Computed values

NiCo2S4 (Fd-3m), +3% uniaxial strain along [001] | PET-OMat-S (machine-learned potential) | energy relative to the unstrained structure 5.688 meV atom⁻¹ | longitudinal stress in uniaxial tension (+) or compression (−) 4.412 GPa
beta-zirconium monosilicide (Cmcm, No. 63), -1.5% equibiaxial strain in (010) | MACE-MPA-0 (machine-learned potential) | energy relative to the unstrained structure 10.03 meV atom⁻¹ | average in-plane stress (tensile positive) -6.335 GPa
silver diphosphide (P2₁/c, No. 14), -2% equibiaxial strain in (001) | PET-MAD-S 1.6 (machine-learned potential) | energy relative to the unstrained structure 4.717 meV atom⁻¹ | average in-plane stress (tensile positive) -2.036 GPa
In₃Ag₃Ni₄ (P2/m, No. 10), +1.5% equibiaxial strain in (100) | MACE-MPA-0 (machine-learned potential) | energy relative to the unstrained structure 3.980 meV atom⁻¹ | average in-plane stress (tensile positive) 2.386 GPa
PdPt₃Fe₁₂ (I4/mmm, No. 139), uniaxially strained by +2% along [001] | MACE-MPA-0 (machine-learned potential) | energy relative to the unstrained structure 0.925 meV atom⁻¹ | longitudinal stress in uniaxial tension (+) or compression (−) 1.319 GPa
silicon(IV) oxide (C222₁, No. 20), +2% equibiaxial strain in (001) | CHGNet 0.3.0 (machine-learned potential) | energy relative to the unstrained structure 2.019 meV atom⁻¹ | average in-plane stress (tensile positive) 1.003 GPa
barium calcium tungsten oxide (I4/m, No. 87), -1.2% equibiaxial strain in (110) | PET-OMAD-S (machine-learned potential) | energy relative to the unstrained structure 3.442 meV atom⁻¹ | average in-plane stress (tensile positive) -3.234 GPa
HfSSe (P3m1, No. 156), uniaxially strained by -1.5% along [11̄00] | PBE+D3(BJ) | energy relative to the unstrained structure 2.112 meV atom⁻¹ | longitudinal stress in uniaxial tension (+) or compression (−) -1.915 GPa
CdZnO2 (P-4m2), -0.5% biaxial strain in the (100) plane | PBE | energy relative to the unstrained structure 0.433 meV atom⁻¹ | average in-plane stress (tensile positive) -0.799 GPa
Nb₂TaZr₂N₅ (R3m, No. 160), (0001) biaxial strain, ε_∥ = -2.25%, ε_⊥ = 0 | PET-MAD-S 1.6 (machine-learned potential) | energy relative to the unstrained structure 18.55 meV atom⁻¹ | average in-plane stress (tensile positive) -12.12 GPa
Ba3ZrTi2O9 (Amm2), +2% biaxial strain in the (001) plane | rigid-ion Morse (force field) (remark: doubtful) | energy relative to the unstrained structure 11.09 meV atom⁻¹ | average in-plane stress (tensile positive) 6.378 GPa
GeBi₂STe₃, two-dimensional (2D) nanosheet, +4.5% in-plane uniaxial strain perpendicular to the shortest lattice vector, other dimensions fixed | LDA | energy relative to the unstrained structure 10.50 meV atom⁻¹ | in-plane uniaxial stress (+ tensile, − compressive) 3.627 N/m